{"formula": "indium gallium zinc oxide", "sg": "#10", "case": "substitutional Sn impurity at the Ga site neighboring an O self-interstitial, Ga and Zn ordered in rows, charge -1, Cs symmetry, local vibrational mode: the highest of 2 found about its light atoms, mainly a stretch of Sn-O", "xc": "r2SCAN", "remark": "its lab check passed, but had no case like this; further local modes may be missing", "harmonic vibrational wavenumber [cm^-1]": 848, "harmonic wavenumber after ¹⁶O → ¹⁸O isotopic substitution of the defect's oxygen [cm^-1]": 829}